{"formula": "the gas-phase ion-pair formation e⁻ + Zr(OMe)4(NH3) → Zr(OMe)3(NH3)⁺ + OCH3⁻ + e⁻", "xc": "B2GP-PLYP-D3(BJ)//ωB97X-D3(BJ)", "remark": "not checked against measurements", "thermodynamic threshold energy at 0 K [eV]": 7.61}
{"formula": "Ge(111), with one Cl on each top Ge atom", "case": "etch step (*Ge)3GeCl + Cl(g) → (*Ge)2GeCl2 + *Ge• (Cl• breaking the Ge-Ge back bond), 1.25 nm² cell", "xc": "r²SCAN+rVV10", "remark": "its electronic state is in doubt; other bonds change too; without the halogen atom's spin-orbit coupling", "zero-point contribution to the reaction energy, referenced to the separated reactants and taken to the product [eV]": -0.03}
{"formula": "AlN in the flat-layer P6_3/mmc-type hexagonal structure (planarity imposed), 8.33% of cation sites occupied by La", "case": "+1% biaxial strain relative to the wurtzite phase's (0001) plane, one Al44La4N48 SQS cell", "xc": "r²SCAN+rVV10", "remark": "not checked against measurements", "ΔE relative to the wurtzite film [meV per formula unit]": 383.6}
{"formula": "indium gallium zinc oxide (InGaZnO4)", "sg": "P2/m, monoclinic", "case": "complex of a magnesium atom occupying a zinc lattice site and the fluorine interstitial (Mg_Zn–F_i), Ga and Zn ordered in rows, charge 0, spin 1/2, about C1 symmetry, nucleus: Ga with 4 O at 1.81 to 1.86 Å, 1.81 Å from the atom with the most spin", "xc": "DD-PBE0 on HSE06 geometries", "remark": "a lower, rearranged state exists; the isotropic part lacks core polarization", "⁶⁹Ga isotropic hyperfine coupling [MHz]": -80.6, "⁶⁹Ga anisotropic hyperfine parameter b (A∥ = a + 2b) [MHz]": 0.49}
{"formula": "reaction NHBr(g) → NH(g) + Br(g)", "xc": "B2GP-PLYP-D3(BJ)//ωB97X-D3(BJ)", "remark": "not checked against measurements", "bond dissociation energy at 0 K [eV]": 2.03}
{"formula": "cubic diamond (carbon)", "case": "complex of arsenic on a lattice site and the hydrogen interstitial (As_C–H_i), defect charge of 0", "xc": "r2SCAN", "remark": "such values missed their lab check", "ΔEB(C 1s) relative to the perfect crystal (initial state, mean of 3 atoms 1.8 Å from the defect centre) [eV]": -0.76, "ΔEB(C 1s) relative to the perfect crystal (initial state, mean of 3 atoms 2.0 Å from the defect centre) [eV]": 0.13, "ΔEB(C 1s) relative to the perfect crystal (initial state, mean of 3 atoms 2.3 Å from the defect centre) [eV]": 0.07, "initial-state C 1s BE shift vs. pristine bulk (one atom, 2.6 Å from defect center) [eV]": -0.69, "ΔEB(C 1s) relative to the perfect crystal (initial state, mean of 4 atoms 2.7 Å from the defect centre) [eV]": 0.12, "initial-state C 1s BE shift vs. pristine bulk (one atom, 3.3 Å from defect center) [eV]": 0.19}
{"formula": "gas-phase reaction YBr2 → YBr + Br", "xc": "r²SCAN-D4//PBE0-D3(BJ)", "remark": "not checked against measurements", "bond dissociation enthalpy at 298 K [kJ mol⁻¹]": 438.5}
{"formula": "Ru (0001), bare", "case": "reaction [C2H3O2]* + HfI4 → I* + [C2H3O2]HfI3* at a full inhibitor layer of acetic acid (bound by AcOH → C2H3O2* + ½ H2; 7.6 per nm²), lateral cell area: 1.57 nm²", "xc": "r²SCAN+rVV10", "Bader atomic charge of the Ru atom taking part in the reaction, at the transition state [e]": 0.07, "Bader atomic charge of the O atom taking part in the reaction, at the transition state [e]": -1.23, "Bader atomic charge of the Hf atom taking part in the reaction, at the transition state [e]": 2.18, "Bader atomic charge of the I atom taking part in the reaction, at the transition state [e]": -0.34}
{"formula": "amorphous In-Ga-Zn oxide (In:Ga:Zn = 2:1:1)", "case": "In atom (with a share of the trapped electrons; neighbours O at 2.11, 2.20, 2.28 and 2.28 Å; nearest metal In at 2.91 Å; 2.24 Å from the defect) at an O vacancy (charge 0; the missing O was bonded to 4 In; nearest metals In at 1.9 Å, In at 2.2 Å, In at 2.6 Å, In at 2.7 Å and Zn at 3.2 Å)", "xc": "r2SCAN", "remark": "such values missed their lab check, which had only other elements; a learned potential made the glass", "¹¹⁵In C_Q [MHz]": -186, "ηQ": 0.39}
{"formula": "N dangling bond (backed by three Ga) with added H near the interface of Al2O3 on GaN(0001)", "case": "1.2 Å deep in GaN, interface 2, N-face (000-1) GaN/Al2O3", "xc": "HISS", "remark": "one site in one model; a lower structure may be missing; not checked against measurements", "defect passivation energy with a reservoir of H2 molecules and a mid-gap Fermi level in GaN (negative for an exothermic reaction) [eV]": -2.25}
{"formula": "(Ca, Hf)-codoped w-GaN with Ca on 4.17% and Hf on 4.17% of cation sites", "case": "cell and ions relaxed to zero stress, one Ga44Ca2Hf2N48 SQS cell, single ferroelectric domain", "xc": "r²SCAN+rVV10", "clamped-ion piezoelectric constant e33 [C/m²]": -0.86, "internal-strain contribution to the piezoelectric constant e33 [C/m²]": 1.86, "clamped-ion elastic modulus C33 [GPa]": 431}
{"formula": "reaction [Cu(H2O)6]²⁺ + HPO4²⁻ ⇌ [Cu(HPO4)(H2O)4] + 2 H2O in aqueous solution", "case": "ligand, in any protonation state: phosphate", "xc": "PBE0-D3(BJ)/SMD//B3LYP-D4 with 12 explicit outer waters", "remark": "the same calculation in ωB97M-V/SMD missed its lab check; the method's mean absolute error on like measurements is 2.2 log units", "log₁₀ K_bind (25 °C)": 9.2}